| Crystal | Symmetry | Case | Theory | Remark | Result |
|---|---|---|---|---|---|
| ZrO2:Nd (12.5 cat%) in the monoclinic P21/c phase with compensating V_O on 3.12% of sites | - | fully relaxed, single Zr28Nd4O62 SQS | r2SCAN+rVV10 | not checked against measurements | shortest edge length of the pseudo-cubic unit cell 5.196 Å; intermediate pseudo-cubic cell parameter 5.264 Å; length of the longest pseudocubic cell edge 5.343 Å |
| Si3N4 in non-crystalline form | - | one Ar atom, one cell's bottleneck, 6 Si/6 N ring, center 1.08 Å from nearest undisplaced glass atom, min. contact Ar–Si 2.13 Å | r2SCAN+rVV10 | a learned potential made the glass; bonds of the glass change | diffusion jump length λ 2.5 Å; largest net host-atom displacement for the hop across the barrier 1.7 Å; ΔE‡ for that one hop from the shallower to the deeper site (coarser settings) 2.16 eV; activation energy for that single hop out of the deeper well (coarser computational settings) 2.51 eV |
| gaseous Mo(CO)4(OH2) | - | name: aquatetracarbonylmolybdenum | binary-encounter-Bethe (BEB) theory on Hartree-Fock orbitals with an ωB97M-V threshold | not checked against measurements; Hartree-Fock's electronic state may differ from DFT's | total ionisation cross section σ_ion for 8 eV electrons 0.0957 Å²; total ionisation cross section σ_ion for 10 eV electrons 1.07 Å²; total ionisation cross section σ_ion for 12 eV electrons 2.09 Å²; total ionisation cross section σ_ion for 15 eV electrons 3.34 Å²; total ionisation cross section σ_ion for 20 eV electrons 6.11 Å²; total ionisation cross section σ_ion for 30 eV electrons 11.6 Å² |
| amorphous InGaZnO4 | - | O atom (bonded to 1 In, 2 Ga and 1 Zn at 1.86 to 2.17 Å), defect-free, quenched sample 8 | r2SCAN | such values missed their lab check; a learned potential made the glass | electric quadrupole coupling constant C_Q of the O-17 nucleus 2.71 MHz; EFG asymmetry parameter η 0.59 |
| clean NiAl(110) surface | - | C atom (bonded to H and 2 C; one of 3 alike) of intact adsorbed pyridine, surface concentration Γ = 1.08 nm⁻² | RPBE ΔSCF on r2SCAN+rVV10 geometries | its lab check passed, but had no case like this; a charge-transfer final state, so the main line may lie higher | BE(C 1s) relative to the Fermi edge with single-line experimental calibration 285.01 eV |
| gas-phase dissociative ionization e⁻ + SnH2Et → SnHEt + H⁺ + 2 e⁻ | - | - | B2GP-PLYP-D3(BJ)//ωB97X-D3(BJ) | not checked against measurements | thermodynamic threshold energy at 0 K 15.50 eV |
| amorphous-phase Al2O3, θ(F) = 7.2 nm⁻² | - | reaction AlI3* → Al vacancy + AlI3(g) at a top Al atom (originally bonded to 2 O and 2 F), periodic surface cell, 1.11 nm² in area | ωB97M-V//r2SCAN+rVV10 | not checked against measurements; a state may be metastable; one patch of a glass that a learned potential made; the surface is metastable, as it has a lower form | desorption energy of the volatile etch product 2.06 eV |
| amorphous HfO2 with 6.7 OH/nm² | - | reaction O-H* + Hf(MeCp)2Me(OMe) → O-Hf(MeCp)2(OMe)* + CH4 (Hf(MeCp)2Me(OMe) = methoxo(methyl)bis(methylcyclopentadienyl)hafnium) at a full inhibitor layer of butylphosphonic acid (bound by BuPO3H2 + OH* → PC4H10O3* + H2O; 3.3 per nm²), less one molecule per cell,, A = 1.19 nm², P = 10 Pa | transition-state theory on ωB97M-V//r2SCAN+rVV10 | not checked against measurements; a product has no bond to the surface, and might desorb; a surface atom is drawn up, over an unknown barrier; an unconfirmed saddle; one patch of a glass that a learned potential made; the separated products may be too high; with estimated vibrations | log10 of the net rate per site in s⁻¹ at 150 °C, ignoring competing reactions 0.0; log10 of the net rate per site in s⁻¹ at 250 °C, ignoring competing reactions -0.4; log10 of the net rate per site in s⁻¹ at 350 °C, ignoring competing reactions -0.9 |
| reaction Ru(dmpd)2* + H* → Ru(dmpd)* + Hdmpd* on Ru(0001) precovered with 5.0 H per nm² | - | 1.59 nm² cell, Hdmpd: 2,4-dimethyl-1,3-pentadiene, dmpd: 2,4-dimethylpentadienyl | rev-vdW-DF2 | this method missed its lab check on clean surfaces' barriers; the search may have missed a lower arrangement of the layer; the barrier may be too low, as DFT didn't follow the whole path; DFT didn't follow the whole path | barrier height from the separately adsorbed reactants 0.90 eV |
| reaction Mg(OH)(g) + e⁻ → Mg(g) + OH⁺(g) + 2e⁻ | - | - | B2GP-PLYP-D3(BJ)//ωB97X-D3(BJ) | not checked against measurements | thermodynamic threshold energy at 0 K 16.03 eV |
| pristine Cu2O(111) | - | ordered monolayer of the carboxylic acid C19H38O2 (R-COOH → RCOO* + H*, R = octadecyl, H* on a surface anion), 4.84 molecules per square nanometre, with 3 in the computational cell | optB88-vdW on rev-vdW-DF2 geometries | not checked against measurements; a non-stoichiometric surface may be more stable; not every molecule is bonded to the surface; protons moved, so the layer isn't quite the equation's product; includes a rearrangement of the surface | SAM formation energy per molecule vs the unfunctionalized surface and gas-phase precursor (negative if exothermic) -3.49 eV |
| cobalt silicide CoSi2 | No. 225 | gallium incorporated on the silicon sublattice (Ga_Si) | PBEsol + defect scattering theory | not checked against measurements | Δρ0/c in the dilute limit 1.37 μΩ cm per at.% |
| hafnium zirconium oxide HfZrO4 | No. 2 | titanium incorporated on the zirconium sublattice (Ti_Zr), ordered phase of the alloy | HSE06 | this method missed its lab check on levels | free-to-bound emission linewidth at 300 K (hole capture in charge state -1) 0.67 eV |
| gas-phase dissociative ionization e⁻ + SeCl(NMe2) → Se(NMe2)⁺ + Cl + 2 e⁻ | - | - | r2SCAN-D4//ωB97X-D3(BJ) | not checked against measurements | thermodynamic threshold energy at 0 K 10.35 eV |
| Si-Si bond-breaking attack of OH⁻(aq) on the SiH(SiH3)2-SiH3 cluster model of silicon | - | associative attack at 1 molar etchant, with 3 more water molecules included explicitly | r2SCAN-D4/SMD//B3LYP-D4 | this method missed its lab check; the change with temperature is unreliable | common logarithm of the transition-state theory (TST) rate per bond per second in 1 molar etchant at 80 °C 1.4 |
| intermediate in the aqueous cleavage of the Si-H bond of Si(OSiH3)3-H (a cluster model of silicon's native oxide) by water (helped by ethylenediamine) | - | 3 further explicit waters, etchant at 1 mol/L, associative path; at this point: adduct | B3LYP-D4/C-PCM | - | distance between the central Si and the leaving H 1.489 Å |
| gas-phase dissociative electron attachment e⁻ + MoCp(CO)(NO) → Mo(CO)(NO) + Cp⁻ | - | - | ωB97M-V//ωB97X-D3(BJ) | not checked against measurements; the double hybrid and the other functionals disagree; a ground state's spin is unsure | thermodynamic threshold energy at 0 K 2.79 eV |
| indium phosphide InP | No. 216 | [210] tensile deformation with full transverse and shear relaxation | r2SCAN | - | tensile Cauchy stress σ at a strain of 1% 0.79 GPa; tensile Cauchy stress σ at a strain of 2.5% 1.95 GPa; tensile Cauchy stress σ at a strain of 5% 3.89 GPa; tensile Cauchy stress σ at a strain of 7.5% 5.72 GPa; tensile Cauchy stress σ at a strain of 10% 7.44 GPa; tensile Cauchy stress σ at a strain of 12.5% 8.94 GPa |
| S absorbed interstitially just beneath the NiSi(111) surface with Ni/Si termination | - | axes b < a < c, 1.3 S atoms/nm², most stable site 2.15 to 4.3 Å deep | rev-vdW-DF2 | a host atom moved far off its site; metastable, as a structure with a displaced host atom lies over 1 eV lower | h_S above the clean-surface top atomic plane -2.75 Å; shortest S–Ni distance 2.07 Å; shortest S–Si distance 2.15 Å; net charge on sulfur (Bader partitioning) -1.10 e |
| amorphous InGaZnO_x (In/Ga/Zn molar ratio 3/2/1) | - | O atom (bonded to 2 In and 1 Ga; 3.99 Å from the defect) at an O vacancy holding one H (charge -1; as H on metal; the missing O was bonded to 3 In and 1 Ga; nearest metals Ga at 1.6 Å, In at 1.7 Å, In at 2.3 Å, In at 2.5 Å and Ga at 3.7 Å) | HSE06 on r2SCAN geometries | such values missed their lab check; a learned potential made the glass; it may ionize in a larger cell; metals trap two of the electrons, and in HSE06 such forms are almost never as stable as charge +1 | electric quadrupole coupling constant C_Q of the O-17 nucleus 6.12 MHz |
| the aqueous conversion of [LaF3(OH)(H2O)3]⁻ (distorted capped trigonal prismatic, singlet) to [LaF3(OH)(H2O)]⁻ (trigonal bipyramidal, singlet) | - | balanced by liquid water | ωB97M-V/SMD//B3LYP-D4 with no outer waters | not checked against measurements | ΔG° at 25 °C -17.2 kJ mol⁻¹ |
| Al | No. 225 | Ge on Al's site at the intrinsic stacking fault on (111) | r2SCAN (VASP) | - | V_rel (far from the fault) 1.7 Å3 |
| an isolated pair of neutral Sc atoms | - | lowest electronic state found, the interaction energy over the bare nuclei's repulsion | scalar-relativistic r2SCAN | not checked against measurements | φ(r = 0.2 Å) 0.267; φ(r = 0.25 Å) 0.212; φ(r = 0.3 Å) 0.167; φ(r = 0.35 Å) 0.133; φ(r = 0.4 Å) 0.106; φ(r = 0.45 Å) 0.0862 |
| TaCl5/c-TaN(100), clean surface, distorted | - | molecularly adsorbed at 0.65 per nm² | vdW-DF2 | the thin slab distorts; the surface is metastable, as it has a lower form | shortest bond length between adsorbate Ta and surface Ta 2.90 Å |